Task: estimate the r2SCAN+rVV10 on rescaled rev-vdW-DF2 geometries result for substitutional Si at the Co site 0.2 Å below the Al/Co-terminated CoAl(110) surface (remark: the same calculation in rev-vdW-DF2 missed its lab check on pure metals; the slab may have a lower magnetic state).
Answer: formation energy of substitutional Si on the Co site, referenced to solid Si and ferromagnetic solid Co 0.03 eV and energy of segregation from the corresponding site 4.1 Å deep to this site (negative if favorable) -2.19 eV

Task: estimate the BEEF-vdW on rescaled rev-vdW-DF2 geometries result for Ta_Pd in Pd(100) (site depth 1.9 Å) (remark: the same calculation in rev-vdW-DF2 missed its lab check on pure metals).
Answer: substitution energy E<sub>sub</sub> (Ta on the Pd site, elemental solid reference states) -3.11 eV and energy of segregation from the corresponding site 3.9 Å deep to this site (negative if favorable) -0.18 eV

Task: estimate the BEEF-vdW on rescaled rev-vdW-DF2 geometries result for one I atom filling a single Si vacancy in the top atomic layer of the Si-terminated (111) facet of CoSi<sub>2</sub> (I relaxes off the site) (remark: the same calculation in rev-vdW-DF2 missed its lab check on pure metals; the thin clean slab is slightly more stable with its upper planes slid).
Answer: formation energy of substitutional I on the Si site relative to HI(g) − 1/2 H<sub>2</sub>(g) and Si(s) -0.66 eV and energy of segregation from the corresponding site 6.1 Å deep to this site (negative if favorable) -4.29 eV

Task: estimate the BEEF-vdW on rescaled rev-vdW-DF2 geometries result for a single substitutional Ag impurity in the surface plane of Rh(100) (remark: the same calculation in rev-vdW-DF2 missed its lab check on pure metals).
Answer: substitution energy E<sub>sub</sub> (Ag on the Rh site, elemental solid reference states) -0.17 eV and energy of segregation from the corresponding site 3.7 Å deep to this site (negative if favorable) -1.26 eV

Task: estimate the rev-vdW-DF2 result for Pt-substituted PtSi(011) (Si-terminated, one Si → Pt, site depth 1.9 Å) (axes b < a < c) (remark: this method missed its lab check on pure metals).
Answer: substitution energy E<sub>sub</sub> (Pt on the Si site, elemental solid reference states) 1.24 eV and energy of segregation from the corresponding site 5.1 Å deep to this site (negative if favorable) 0.08 eV

Task: estimate the BEEF-vdW on rescaled rev-vdW-DF2 geometries result for substitutional O at the Si site 4.9 Å below the Ni/Si-terminated NiSi(111) surface (axes b < a < c, O relaxes off the site) (remark: the same calculation in rev-vdW-DF2 missed its lab check on pure metals; a whole plane shifted sideways, so it may depend on the slab's size).
Answer: substitution energy of O for Si (O referenced to gas-phase H<sub>2</sub>O minus H<sub>2</sub>, Si to solid Si) 2.84 eV

Task: estimate the r2SCAN+rVV10 on rescaled rev-vdW-DF2 geometries result for one platinum atom replacing a host atom 4.0 Å beneath the (0001) face of ferromagnetic cobalt (remark: the same calculation in rev-vdW-DF2 missed its lab check on pure metals).
Answer: formation energy of substitutional Pt on the Co site, referenced to solid Pt and ferromagnetic solid Co -0.20 eV

Q: What does r2SCAN+rVV10 on rescaled rev-vdW-DF2 geometries give for one Ru atom filling a single Si vacancy in the top atomic layer of the Si-terminated (011) facet of IrSi (axes b < a < c) (remark: the same calculation in rev-vdW-DF2 missed its lab check on pure metals)?
A: The substitution energy E<sub>sub</sub> (Ru on the Si site, elemental solid reference states) is 3.01 eV.